NbRhPt3 [Cmcm]
functional: DFT-r2SCAN
ε″ (interband, 0.5 eV): 110
ε″ (interband, 0.75 eV): 66
ε″ (interband, 1 eV): 46
ε″ (interband, 1.25 eV): 38
ε″ (interband, 1.5 eV): 39
ε″ (interband, 2 eV): 40

LaPd4Bi4 [I4/m]
functional: r2SCAN+rVV10
ε″ (interband, 3 eV): 14
ε″ (interband, 5 eV): 7.8